crystal	symmetry	case	method	result
VZrN₂	R-3m	-	PET-OMAD-S (machine-learned potential)	energy of formation -1.49 eV per atom
AlBNP	P3m1	at 4 GPa	PET-OMat-S+D3(BJ) (machine-learned potential)	mean lattice thermal conductivity at 300 K 204.4 W/(m K); lattice thermal conductivity across the c axis at 300 K 242.3 W/(m K); lattice thermal conductivity along the c axis at 300 K 128.7 W/(m K); mean lattice thermal conductivity at 300 K with a single isotope of each element 209.2 W/(m K)